Calculated properties

| Compound | System | Method | Remark | On-site force constant of Si (in any direction) [eV/Å²] |
|---|---|---|---|---|
| zinc-blende AlAs | Si_i defect, charge +2 | r2SCAN | - | 4.7 |
| ZB GaAs | Si_i defect, charge +2 | PBEsol | from a small supercell, whose images affect the defect strongly | 6.3 |